DFT results

amorphous In-Ga-Zn oxide (In:Ga:Zn = 1:3:2), O atom (neighbours Ga at 1.88 Å (which has 4 O), Zn at 2.05 Å (4 O), Zn at 2.10 Å (5 O), Zn at 2.14 Å (5 O); 2.47 Å from the defect) at an O vacancy (charge +1; the missing O was bonded to 3 Ga; nearest metals Ga at 1.7 Å, Ga at 1.7 Å, Zn at 3.1 Å, Ga at 3.3 Å and Zn at 3.3 Å) by HSE06 on r2SCAN geometries (remark: not checked against measurements; a learned potential made the glass; this form is never the stable one in HSE06) => Fermi contact coupling A_iso of ¹⁷O -49.2 MHz, oxygen-17 principal hyperfine parameter A of smallest magnitude -39.1 MHz, ¹⁷O hyperfine principal value (intermediate in magnitude) -39.5 MHz, ¹⁷O HFC tensor principal value of greatest magnitude -68.8 MHz
reaction AlH2(Me-amd)* → AlH(Me-amd)* + H* on Al-terminated θ-CuAl2(001), Me-amd: N,N'-dimethylacetamidinate by rev-vdW-DF2 => r(Al···H) of the scissile bond in the transition structure 2.96 Å, abs(ν_imag) at the TS, rigid slab 503 1/cm, Q_ads^TS (Bader, net) -1.80 e, zero-point energy correction to the forward activation energy -0.06 eV
aqueous-phase oxidation of Ge(OH)₂F-SiH₃ (a cluster representing SiGe) at the Ge-Si bond by the HO₂⁻ ion, 3 further explicit waters, etchant at 1 mol/L, multistep oxidation by ωB97M-V/SMD//B3LYP-D4 (remark: this method missed its lab check; ωB97M-V's barriers for Ge and SiGe are far above those from measured etch rates) => gas-phase electronic term ΔE‡_gas of the Gibbs energy of activation at 25 °C 124.5 kJ/mol, continuum solvation contribution to the Gibbs energy of activation at 25 °C -31.3 kJ/mol, zero-point component ΔE_ZPE of the Gibbs activation energy at 25 °C -8.8 kJ/mol, thermal enthalpy contribution to ΔG‡ at 25 °C 1.3 kJ/mol, -TΔS term in the Gibbs free energy barrier at 25 °C -1.2 kJ/mol
an O vacancy near the interface of SiO2 on 4H-SiC(11-20), 2.0 Å into the amorphous SiO2 from interface 1, at a site bonded to 2 Si by HSE06 (remark: one site in one model; a metastable level; the defect moves or rebonds away from this site; a nearby site is lower; a lower state of another sort isn't counted; the carrier is trapped on other atoms nearby; not converged with the cell's size; this method missed its lab check; includes rebonding) => ε_vert(-1 → -2) − E_VBM of 4H-SiC 3.23 eV, ε_vert(-2 → -1) − E_VBM of 4H-SiC 1.35 eV, mass-weighted atomic displacement on charge capture or emission, ΔQ (-1/-2) 7.5 amu^½ Å
(N_Se–V_Se) pair, both in one Se plane, in free-standing trigonal-prismatic (2H) monolayer WSe₂ by HSE06 (remark: such sites, shapes and spins missed their lab check) => total magnetic moment (spin only) in charge state +1 0.0 μB, separation between the N atom and its closest neighbour, W, for q = +1 1.98 Å, Bader charge of the N atom in charge state +1 -1.29 e, total magnetic moment (spin only) in charge state 0 1 μB, separation between the N atom and its closest neighbour, W, for q = 0 1.98 Å, Bader charge of the N atom in charge state 0 -1.29 e
sulfur at the coincidence-lattice interface of iridium (111) with the nitrogen-terminated (111) face of TiN, one solute atom per 1.02 nm², matched at 16:13 surface cells, rotated by 13.9°, TiN strained by 0.8% and 0.8% by RPBE (remark: the same calculation in r2SCAN missed its lab check; an idealized interface, with no sites tried inside the TiN) => Rice-Wang change in work of separation per solute atom, solute on the TiN fracture surface (negative if embrittling) 0.31 eV
freestanding HfO₂ membrane with (111) faces and 5 cation layers, derived from the cubic Fm-3m polymorph, with 4 H2O taken up on each face per 44 Å² cell by one-shot HSE06 on r2SCAN+rVV10 orbitals and geometries (remark: the same calculation in r2SCAN+rVV10 missed its lab check; the film left that phase as it relaxed, and what it became depends on the search; the bare film was held to its symmetry) => [E(slab + n H₂O) − E(bare slab) − n E(H₂O)]/n -1.076 eV
amorphous In-Ga-Zn oxide (In:Ga:Zn = 1:1:2), In atom (bonded to 5 O; 3.10 Å from the defect) at interstitial H (charge -1; as a hydroxyl; nearest metals Ga at 2.3 Å, Zn at 2.4 Å, Zn at 2.5 Å, Zn at 2.5 Å and In at 3.1 Å) by LAK on r2SCAN geometries (remark: such values missed their lab check, which had only other elements; a learned potential made the glass; it may ionize in a larger cell; metals trap two of the electrons, and in HSE06 such forms are almost never as stable as charge +1) => ¹¹⁵In NQCC (C_Q) -275 MHz
loss of Br⁻ from PtOBr₂ on gas-phase electron attachment to leave neutral PtOBr by r2SCAN-D4//ωB97X-D3(BJ) (remark: not checked against measurements; a ground state's spin is unsure) => 0 K thermochemical threshold energy -1.33 eV
alpha-Al₂O₃, Ru at an interstitial site, net spin 1 μB at charge +1 and 2 μB at charge 0 by r2SCAN (remark: the spin is unsure; such energies were too low in their lab check) => vertical PL energy, conduction band electron captured by the defect at q = +1 0.23 eV, vertical optical ionization energy, electron to the conduction band, initial charge state 0 3.37 eV, vertical transition energy for radiative hole capture, initial charge state 0 3.78 eV, Franck-Condon photoionization energy for hole release from charge +1 6.92 eV
AlH₂Cl/Mo(110) by rev-vdW-DF2 (remark: some starts fell apart, so it may be short-lived) => shortest Al–Mo bond length between adsorbate and surface 2.64 Å, shortest H–Mo bond length between adsorbate and surface 1.83 Å, intramolecular Al–Cl bond length of the adsorbed species 2.11 Å, largest Al-H bond length inside the adsorbate 1.84 Å
Cl interstitial in 2:2:1 (In:Ga:Zn) amorphous In-Ga-Zn oxide, at a site where it rests at charge -1 as a chloride ion, with Cl bonded to Ga at 2.49 Å, In at 2.67 Å, In at 2.82 Å, In at 2.83 Å, Fermi level at the conduction band minimum, against ½Cl2 by r2SCAN (remark: a learned potential made the glass; not checked against measurements; one site in one model) => E_form, charge state -1 -1.43 eV
PF₂ adsorbed on the Si-terminated Mo₃Si(110) surface by rev-vdW-DF2 => Bader net charge Q_ads -0.57 e, ΔWF on adsorption, 1.35 nm² per adsorbate 0.44 eV, highest adsorbate normal-mode frequency (harmonic approximation) 732 1/cm
N2 O1 Si2 (Cmc2₁), vacant N site, charge -2, spin 1/2, about C1 symmetry, nucleus: Si with 1 O at 1.68 Å, 2 N at 1.78 to 1.82 Å and 1 Si at 2.36 Å, 2.36 Å from the atom with the most spin by PBEsol on HSE06 geometries => Voronoi atomic spin population ρ 0.133 electrons
H–O bond breaking in OH* to yield H* and O* on Si-terminated PtSi(011) (crystal axes b < a < c) by harmonic transition-state theory on r2SCAN+rVV10//rev-vdW-DF2 (remark: the same calculation in rev-vdW-DF2 missed its lab check on barriers) => log₁₀ of the forward rate constant kf (s⁻¹) at 200 °C -4.3, log₁₀ of the forward rate constant kf (s⁻¹) at 300 °C -1.4, log₁₀ of the forward rate constant kf (s⁻¹) at 400 °C 0.6
amorphous In-Zn oxide (In:Zn = 2:1), O atom (bonded to 4 In; 3.06 Å from the defect) at an O vacancy holding one H (charge +1; as H on metal; the missing O was bonded to 4 In; nearest metals In at 2.1 Å, In at 2.2 Å, In at 2.6 Å, In at 3.0 Å and In at 3.5 Å) by LAK on r2SCAN geometries (remark: such values missed their lab check; a learned potential made the glass) => ¹⁷O quadrupolar coupling constant C_Q -2.05 MHz
gas-phase reaction e + SiFI₃ → SiFI₂ + I⁺ + 2e by B2GP-PLYP-D3(BJ)//ωB97X-D3(BJ) (remark: not checked against measurements) => 0 K thermochemical threshold energy 13.24 eV
NaZnSb (P4/nmm), r2SCAN structure by PBEsol + Boltzmann transport with a constant mean free path (remark: the same calculation in r2SCAN missed its lab check; it has a gap, or nearly one, in some functional, so may be no metal; so anisotropic that a polycrystal's value can lie far from the mean) => ordinary Hall effect (OHE) coefficient in a weak a-axis magnetic field at 295 K (negative for electrons) 152 ×10⁻¹⁰ m³/C, 295 K low-field ordinary Hall coefficient (B along c, electrons negative, holes positive) -8.08 ×10⁻¹⁰ m³/C, low-field ordinary Hall constant at 295 K, averaged over field directions (positive if hole-like) 98.8 ×10⁻¹⁰ m³/C
conversion of aqueous [Sn(C₃H₄N₂)(H₂O)₃]²⁺ to [Sn(C₃H₄N₂)(OH)(H₂O)]⁺ and H⁺ accompanied by loss of one H₂O, ligand, in any protonation state: imidazole by PBE0-D3(BJ)/SMD//B3LYP-D4 with no outer waters and a literature proton hydration energy (remark: the same calculation in ωB97M-V/SMD missed its lab check; the method's mean absolute error on like measurements is 4.1 log units) => pK_a at 25 °C 1.3
AlN in non-crystalline form, reaction Al-N + NH3 → Al-NH2 + H-N of one molecule with one Al-N bond, mean over 2 typical bonds by r2SCAN+rVV10 (remark: barely checked against measurements; a learned potential made the glass; probably about 0.2 eV too low, to judge by coupled cluster on molecules; the search is unsure in glasses with a metal; many such bonds gave no path; the molecule may have easier ways to react; at some sites the attacked bond doesn't fully break; at some sites it includes a lasting rearrangement of the glass) => transition-state energy relative to the gas-phase molecule and pristine glass 3.57 eV
V_O defect in the interface region of a-HfO₂ on a-Al₂O₃, 5.0 Å into the amorphous Al2O3 from interface 1, total charge +2, reaction: H in the O vacancy + H on a nearby anion → the vacancy + H2 by r2SCAN + transition-state theory with a kT/h prefactor (remark: one path at one site in one model; not checked against measurements) => log10 of the forward rate constant (s⁻¹) from the ZPE-corrected barrier at 125 °C -1.3, log10 of the forward rate constant (s⁻¹) from the ZPE-corrected barrier at 400 °C 4.7, log10 of the reverse-reaction rate per second with zero-point vibrational energy correction, 125 °C 10.0, log10 of the reverse-reaction rate per second with zero-point vibrational energy correction, 400 °C 11.4
W (Pm-3n), diffusion of interstitial O by r2SCAN+rVV10 + harmonic transition-state theory on rescaled r2SCAN geometries and vibrations (remark: the same calculation in r2SCAN missed its lab check on diffusivities) => log10 diffusivity (m²/s, T = 100 °C) -22.9, log10 diffusivity (m²/s, T = 400 °C) -15.5, log10 diffusivity (m²/s, T = 800 °C) -12.1, activation energy for diffusion from the Arrhenius slope at 400 °C 1.22 eV, common logarithm of the diffusion frequency factor D₀ in m²/s at 400 °C -6.4
the gas-phase reaction HfCl4 + HOSiH2OSiH2OH → Hf(OSiH2OSiH2OH)Cl3 + HCl, second reactant: a molecular model of a pair of neighbouring silanols; surface modeled: silica by transition-state theory with Eckart tunneling on PBE0-D3(BJ)//ωB97X-D3(BJ) (remark: not checked against measurements; a proton relay through the neighboring OH wasn't searched, and can be far lower; another of the model's groups binds in the highest saddle, which may lie too low; overstated, as the saddle lies below the reactants) => log10 k_HPL at 100 °C (k in cm³/molecule/s) -9.6, log10 k_HPL at 200 °C (k in cm³/molecule/s) -10.1, log10 k_HPL at 300 °C (k in cm³/molecule/s) -11.0, log10 k_HPL at 400 °C (k in cm³/molecule/s) -11.7
the gas-phase dissociation GeMe(OMe)2⁻ → Ge(OMe)2⁻ + CH3 by ωB97M-V//ωB97X-D3(BJ) (remark: not checked against measurements) => D(0 K) 2.77 eV